antiparallel bilayer of WSi2N4 in AbBcBbA CbBaBbC stacking, registry given bottom first, anions in caps
functional: rev-vdW-DF2
remark: not checked against measurements; sensitive to the choice of valence shells
energy relative to AbBcBbA BaAcAaB stacking: 39.14 meV per unit cell
interlayer distance between facing atomic planes: 3.125 Å

antiparallel bilayer of WSi2N4 on MoSi2N4 in AbBcBbA AcCbCcA stacking, stacking sequence read from the bottom up, capital letters denote anions, lattice-matched by strain
functional: optB86b-vdW
remark: not checked against measurements; sensitive to the choice of valence shells
energy relative to AbBcBbA BaAcAaB stacking: 75.04 meV per unit cell
interlayer distance between facing atomic planes: 3.446 Å